Simulation summary

Calculations on V<sub>2</sub>CrMo (space group No. 123) (lattice parameters set to V<sub>2</sub>CrMn values) with MS-B86bl yield a mean density of states in a window of roughly ±0.2 eV centred on E<sub>F</sub> of 0.650 states/eV per atom, an average Fermi velocity of 6.385 10⁵ m/s and a largest atomic spin magnetic moment of 0.000 Bohr magnetons.
Calculations on HfAg8 (space group I4/mmm) with DFT (r2SCAN) yield a mean density of states in a window of roughly ±0.2 eV centred on E<sub>F</sub> of 0.531 states/eV per atom.
With LDA (VWN), we obtain for PtPdSi<sub>2</sub> (space group No. 123) a mean density of states in a window of roughly ±0.2 eV centred on E<sub>F</sub> of 0.362 states/eV per atom and an average Fermi velocity of 8.669 10⁵ m/s.
With OFR2, we obtain for W<sub>6</sub>NiGa (space group No. 200) a mean density of states in a window of roughly ±0.2 eV centred on E<sub>F</sub> of 0.564 states/eV per atom.
With vdW-DF2, we obtain for NiCu<sub>3</sub>Al<sub>4</sub> (space group No. 65) a mean density of states in a window of roughly ±0.2 eV centred on E<sub>F</sub> of 0.191 states/eV per atom.
Calculations on In<sub>3</sub>BAs<sub>4</sub> (space group No. 166) (pressurized to 6 GPa) with DFT (LDA) yield a mean density of states in a window of roughly ±0.2 eV centred on E<sub>F</sub> of 0.415 states/eV per atom.
Calculations on Ti<sub>4</sub>AuZn<sub>3</sub> (space group No. 123) with DFT-PBEsol yield a mean density of states in a window of roughly ±0.2 eV centred on E<sub>F</sub> of 1.165 states/eV per atom.
Calculations on Ta<sub>2</sub>Pb (space group No. 139) with DFT (r2SCAN) yield a mean density of states in a window of roughly ±0.2 eV centred on E<sub>F</sub> of 0.363 states/eV per atom, an average Fermi velocity of 5.571 10⁵ m/s, a Voigt–Reuss–Hill shear modulus of 79.83 GPa, a VRH Young's modulus of 205.0 GPa, an elastic stiffness c11 of 244.4 GPa and an elastic stiffness c12 of 136.5 GPa.
With MS-PBEl, we obtain for Nb<sub>2</sub>TaAu<sub>2</sub> (space group No. 139) a mean density of states in a window of roughly ±0.2 eV centred on E<sub>F</sub> of 0.644 states/eV per atom.
Calculations on Fe4AuGeC2 (space group P-6m2) with PBEsol+SOC yield a mean density of states in a window of roughly ±0.2 eV centred on E<sub>F</sub> of 0.780 states/eV per atom, a largest atomic spin magnetic moment of 1.566 Bohr magnetons and a maximum absolute local orbital moment of 0.031 Bohr magnetons.
With OFR2, we obtain for InBAsSb (space group P4/mmm) a mean density of states in a window of roughly ±0.2 eV centred on E<sub>F</sub> of 0.486 states/eV per atom and an average Fermi velocity of 9.522 10⁵ m/s.
Calculations on TaSn<sub>2</sub>S<sub>2</sub>Se<sub>4</sub> (space group No. 12) with TASK yield a mean density of states in a window of roughly ±0.2 eV centred on E<sub>F</sub> of 0.161 states/eV per atom.
Calculations on NpIr<sub>2</sub>Si<sub>2</sub> (space group No. 129) with vdW-DF-cx (remark: not the ground state) yield a mean density of states in a window of roughly ±0.2 eV centred on E<sub>F</sub> of 1.735 states/eV per atom, a spin polarisation near the Fermi level of 72.35 % and a largest atomic spin magnetic moment of 3.373 Bohr magnetons.
With DFT (r2SCAN), we obtain for Sc<sub>4</sub>LiAg<sub>3</sub> (space group No. 123) a mean density of states in a window of roughly ±0.2 eV centred on E<sub>F</sub> of 0.783 states/eV per atom, a Voigt–Reuss–Hill shear modulus of 30.34 GPa, a VRH Young's modulus of 78.93 GPa, an elastic stiffness c11 of 98.11 GPa, an elastic stiffness c12 of 57.52 GPa and an elastic stiffness c13 of 50.53 GPa.
With LAK, we obtain for Sc<sub>3</sub>InO (space group No. 221) (+0.5% [111] uniaxial strain) a mean density of states in a window of roughly ±0.2 eV centred on E<sub>F</sub> of 0.731 states/eV per atom, an energy relative to the unstrained structure of 0.096 meV/atom and a stress along the uniaxial loading direction (positive for tension) of 0.847 GPa.
With DFT (r2SCAN), we obtain for ZrAuCuIn (space group No. 216) a mean density of states in a window of roughly ±0.2 eV centred on E<sub>F</sub> of 0.354 states/eV per atom.